Calculations on a sheet of Bi2Sb2S3Te3 (P2/m) (3 layers) with vdW-DF-cx yield a CBM depth below vacuum of 5.0 eV. Calculations on a freestanding sheet of orthorhombic Pd₂Se₃ (Cmcm, No. 63) (1 monolayer) with rVV10 yield a VBM depth below vacuum of 4.9 eV.